[DFT-HSE06] regular Si-Si bond with added NH near the interface of SiO2 on Si0.5Ge0.5(001) strained to Si, at a depth of 1.6 Å in the Si0.5Ge0.5 from interface 1 (remark: one site in one model; shallow levels aren't counted; a lower structure may be missing): equilibrium defect charge state across the full band gap of Si0.5Ge0.5 = 0.00 e